Compound & Symmetry & Case & Functional & Result \\
\hline
1T-NbS₂ & P3̄m1 & - & optB88-vdW & density of states N(E) averaged over approximately EF ± 0.4 eV 0.534 states/eV per atom \\
MoSi₅C₆ & P3m1 & - & r2SCAN+D3(BJ) & density of states N(E) averaged over approximately EF ± 0.4 eV 0.168 states/eV per atom \\
Pt₂CuAl & P4/mbm & fixed Pt₂PdAl cell & mBEEF & density of states N(E) averaged over approximately EF ± 0.4 eV 0.383 states/eV per atom \\
CSi3 & Pmmn & - & HSE06 & density of states N(E) averaged over approximately EF ± 0.4 eV 0.035 states/eV per atom; ω_max(Γ) of the simulation cell 825.7 cm^-1 \\